Compound  Symmetry  Case  Functional  Remark  Result
KPdPS4  P42/mnm  300 K  r2SCAN+rVV10  -  third-order anharmonic force in classically sampled thermal configurations as a percent of the harmonic force 17; four-phonon percentage of the total scattering rate of heat-carrying phonons 18; 100 × κC/(κP + κC) 28
GaPSeS3  P1  -  r2SCAN  signs depend on the cell's orientation  Pockels coefficient r21 -0.44 pm/V; Pockels coefficient r61 0.28 pm/V; Pockels coefficient r31 0.23 pm/V; Pockels coefficient r62 -0.16 pm/V; Pockels coefficient r12 0.09 pm/V; Pockels coefficient r33 -0.06 pm/V
Ag3Rh(PO4)2  C2/m  -  r2SCAN with spin–orbit coupling  -  Seebeck coefficient α at 900 K without doping -485 uV/K
YAsS  Pnma  electrons as charge carriers  r2SCAN with spin–orbit coupling  The undoped crystal's own electrons and holes change the coefficient by 10 μV/K or more up to 10¹⁹ per cm³ at 300 K, up to 10²⁰ at 600 K and up to 10²⁰ at 900 K, and the second set's often at heavier doping and lower temperature too. Those values hang on the gap, and on giving electrons and holes the same relaxation time. r2SCAN usually makes a gap too narrow. HSE06 gives these bands a gap of 0.09 eV  peak thermoelectric power factor per relaxation time at 300 K 46 ×10¹⁰ W/(m K² s); peak thermoelectric power factor per relaxation time at 600 K 75 ×10¹⁰ W/(m K² s); peak thermoelectric power factor per relaxation time at 900 K 110 ×10¹⁰ W/(m K² s)
Sc2VTe4 (scandium vanadium telluride)  Cm  300 K  r2SCAN+rVV10  -  median mean free path of heat-carrying phonons 46 nm; median group velocity of heat-carrying phonons 2.0 km/s; τ_median of heat-conducting phonons 24 ps
Cu2Ga2TeSe3  C2  -  r2SCAN with spin–orbit coupling  The undoped crystal's own electrons and holes change the coefficient by 10 μV/K or more up to 10¹⁸ per cm³ at 600 K and up to 10¹⁹ at 900 K, and the second set's often at heavier doping and lower temperature too. Those values, of which some even have their sign reversed, hang on the gap, and on giving electrons and holes the same relaxation time. r2SCAN usually makes a gap too narrow. HSE06 gives these bands a gap of 1.22 eV  undoped Seebeck coefficient along the best-conducting direction at 300 K -613 uV/K; undoped Seebeck coefficient along the best-conducting direction at 600 K -332 uV/K; undoped Seebeck coefficient along the best-conducting direction at 900 K -219 uV/K; thermopower S at 300 K (undoped, direction of second-highest electrical conductivity) -683 uV/K; thermopower S at 600 K (undoped, direction of second-highest electrical conductivity) -335 uV/K; thermopower S at 900 K (undoped, direction of second-highest electrical conductivity) -219 uV/K
Al5O3N3  Pmm2  -  r2SCAN  -  mean phonon frequency ⟨ω⟩ for Al atoms 450 cm⁻¹; mean phonon frequency ⟨ω⟩ for O atoms 505 cm⁻¹; mean phonon frequency ⟨ω⟩ for N atoms 632 cm⁻¹
Y2MgS4 (yttrium magnesium sulfide)  Cmc21  -  r2SCAN  -  ε(0) 16.6
CsLiSO3·2H2O  Cm  electrons as charge carriers  HSE06 with spin–orbit coupling  -  absolute Seebeck coefficient S(T = 600 K) at doping level N = 1e+18 cm⁻³ -659 uV/K; absolute Seebeck coefficient S(T = 600 K) at doping level N = 1e+19 cm⁻³ -461 uV/K; absolute Seebeck coefficient S(T = 600 K) at doping level N = 1e+20 cm⁻³ -266 uV/K; absolute Seebeck coefficient S(T = 600 K) at doping level N = 1e+21 cm⁻³ -101 uV/K
RhAsS4  C2/m  electrons  r2SCAN with spin–orbit coupling  The undoped crystal's own electrons and holes change the coefficient by 10 μV/K or more up to 10¹⁹ per cm³ at 900 K, and the second set's often at heavier doping and lower temperature too. Those values hang on the gap, and on giving electrons and holes the same relaxation time. r2SCAN usually makes a gap too narrow. HSE06 gives these bands a gap of 1.41 eV  absolute Seebeck coefficient S(T = 600 K) at doping level N = 1e+18 cm⁻³ -607 uV/K; absolute Seebeck coefficient S(T = 600 K) at doping level N = 1e+19 cm⁻³ -413 uV/K; absolute Seebeck coefficient S(T = 600 K) at doping level N = 1e+20 cm⁻³ -240 uV/K; absolute Seebeck coefficient S(T = 600 K) at doping level N = 1e+21 cm⁻³ -138 uV/K
Cd2Zn2Te3Se  C2  -  r2SCAN+rVV10 and r2SCAN  signs depend on the cell's orientation  piezoelectric charge coefficient d14 0.6 pC/N; piezoelectric charge coefficient d16 -2.1 pC/N; piezoelectric charge coefficient d21 -1.1 pC/N; piezoelectric charge coefficient d22 -0.3 pC/N; piezoelectric charge coefficient d23 1.1 pC/N; piezoelectric charge coefficient d25 1.2 pC/N
SrNb2O3(PO4)2  R-3m  -  r2SCAN  has imaginary modes  frequency of the most unstable phonon mode -110 cm⁻¹; maximum phonon wavenumber 1219 cm⁻¹; highest Γ-point LO phonon wavenumber 1219 cm⁻¹